{"formula": "monoclinic SnGaTi4", "sg": "C2/m", "xc": "r²SCAN", "V_zz(Ga) [×10²¹ V/m²]": 7.87, "asymmetry parameter η of the Ga EFG tensor": 0.20, "unsigned quadrupole coupling constant (QCC) of Ga [MHz]": 32.5, "Ga NQR frequency ν_NQR (highest line) [MHz]": 16.4, "V_zz(Sn) [×10²¹ V/m²]": 9.86, "asymmetry parameter η of the Sn EFG tensor": 0.12}
{"formula": "CsTlCoCl4", "sg": "P21/m", "xc": "r²SCAN+U+rVV10", "V_zz(Cs) [×10²¹ V/m²]": 2.88, "asymmetry parameter η of the Cs EFG tensor": 0.34, "unsigned quadrupole coupling constant (QCC) of Cs [MHz]": 0.239, "Cs NQR frequency ν_NQR (highest line) [MHz]": 0.051, "V_zz(Tl) [×10²¹ V/m²]": 7.93, "asymmetry parameter η of the Tl EFG tensor": 0.57}
{"formula": "orthorhombic IrFrTeO6", "sg": "Imma", "xc": "r²SCAN", "V_zz(Fr) [×10²¹ V/m²]": -5.07, "asymmetry parameter η of the Fr EFG tensor": 0.82, "V_zz(Te) [×10²¹ V/m²]": 11.9, "asymmetry parameter η of the Te EFG tensor": 0.63}
{"formula": "MnAu3Zn", "sg": "P21/m", "xc": "r²SCAN", "Bader volume averaged over Mn sites [Å3]": 10.9, "Bader volume averaged over Au sites [Å3]": 19.7, "Bader volume averaged over Zn sites [Å3]": 11.7}
{"formula": "tetragonal Bi2NiLa", "sg": "P4/nmm", "xc": "r²SCAN+rVV10", "ħω_p [eV]": 3.96, "RMS Fermi velocity [×10⁵ m/s]": 4.88, "resistivity–mean free path product (ρλ) [×10⁻¹⁶ Ω m²]": 17.8, "minimum unscreened plasma frequency [eV]": 2.18, "highest plasma frequency ω_p in any direction [eV]": 4.60, "electrical resistivity times electron mean free path (ρ·λ) for transport along the best axis [×10⁻¹⁶ Ω m²]": 13.7}
{"formula": "Cs3KAu2As2", "sg": "Pm", "xc": "HSE06", "theoretical smallest direct gap [eV]": 1.45, "theoretical band gap with SOC [eV]": 1.32, "theoretical E_g^dir (with SOC) [eV]": 1.40}
{"formula": "monoclinic AgPdS2O8", "sg": "C2/m", "xc": "r²SCAN", "antiferromagnetic transition temperature [K]": 8.6, "magnetic transition temperature (MFA) [K]": 14, "T_CW [K]": -20, "bandwidth of the spin-wave dispersion [meV]": 8.9, "maximum magnon propagation speed [km s⁻¹]": 5.2, "smallest spin wave velocity [km s⁻¹]": 2.4}
{"formula": "Li2Sc2IrPdSn2", "sg": "P-4m2", "xc": "r²SCAN", "volume [Å³ per atom]": 17.0}
{"formula": "NbMoCo", "sg": "Fddd", "xc": "r²SCAN", "CIE 1976 lightness": 83, "a*": -1, "CIE 1976 b* coordinate": 2, "C* (CIELAB color)": 2}
{"formula": "orthorhombic Pt3Ge", "sg": "Cmcm", "xc": "r²SCAN", "Pt 5d orbital occupancy per atom": 9.0, "occupied Pt 5d band center relative to the Fermi level [eV]": -3.39, "Ge 4s orbital occupancy per atom": 1.4, "occupied Ge 4s band center relative to the Fermi level [eV]": -9.83, "Ge 4p orbital occupancy per atom": 2.7, "occupied Ge 4p band center relative to the Fermi level [eV]": -5.16}
{"formula": "orthorhombic Ca3Si5", "sg": "Fdd2", "xc": "r²SCAN", "solar absorptance of an opaque sample [%]": 54, "luminous transmittance of a 10 nm thick film [%]": 31, "width of the hyperbolic region [eV]": 0.00, "absorptive part ε_2 of the interband dielectric function averaged from 800 to 2500 nm": 23}
{"formula": "KTlIn2I4", "sg": "P2/m", "xc": "r²SCAN+rVV10", "Bader volume averaged over K sites [Å3]": 22.6, "Bader volume averaged over Tl sites [Å3]": 34.0, "Bader volume averaged over In sites [Å3]": 32.6, "Bader volume averaged over I sites [Å3]": 53.3}